Simulation summary

| Compound | System | Theory | Remark | Bader charge of Mo (at the start of migration) [e] | Net spin moment (at the start of migration) [μB] | Distance from Mo to its nearest atom (at the start of migration) [Å] | Strain energy of the glass (at the start of migration) [eV] |
|---|---|---|---|---|---|---|---|
| isolated Mo atom dissolved in borosilicate glass (B/Si = 4/15) | charge q = 0, average of all cells | r²SCAN | the glass is a bond-switching model | 1.01 | 4 | 1.98 | 6.16 |